Ge (space group Fd-3m), isotropic in-plane tensile strain, (111) orientation, out-of-plane lattice spacing optimized by HSE06 on r2SCAN geometries (remark: not checked against measurements) → biaxial σ_ideal (est. at r2SCAN peak strain) 13.0 GPa
SiO2 (space group P3121), low-quartz structure, stretched by the same strain along both in-plane axes of (0001), thickness free to change by RPBE (remark: not checked against measurements; in r2SCAN an instability sets in before the peak; the crystal gives way abruptly) → theoretical biaxial strength at the first true-stress peak 45.6 GPa, biaxial engineering strain at peak stress 34 %
NiSi (space group Pnma), MnP-type structure, axes b < a < c, in biaxial tension in (010), equal strains in the plane, free along its normal by r2SCAN meta-GGA (remark: not checked against measurements; the functionals may not fail in the same way; not well converged with the k-mesh, so an early peak may not be real) → theoretical biaxial strength at the first true-stress peak 3.09 GPa, biaxial engineering strain at peak stress 2.5 %, ratio of theoretical strength to biaxial modulus (σ_th/M) 0.021
TaLiO3 (space group R3c), structure type LiNbO3, equal biaxial tensile strain parallel to (10-10), stress-free along the normal by DFT (PBEsol) (remark: not checked against measurements; in r2SCAN an instability sets in before the peak) → theoretical biaxial strength at the first true-stress peak 12.9 GPa, biaxial engineering strain at peak stress 8 %
GaAs (space group F-43m), isotropic in-plane tensile strain, (111) orientation, out-of-plane lattice spacing optimized by r2SCAN meta-GGA (remark: not checked against measurements) → theoretical biaxial strength at the first true-stress peak 12.9 GPa, biaxial engineering strain at peak stress 20 %, ratio of theoretical strength to biaxial modulus (σ_th/M) 0.076
SiC (space group P63mc), 4H polytype, in biaxial tension in (10-10), equal strains in the plane, free along its normal by RPBE (remark: not checked against measurements; in r2SCAN an instability sets in before the peak) → theoretical biaxial strength at the first true-stress peak 41.8 GPa, biaxial engineering strain at peak stress 18 %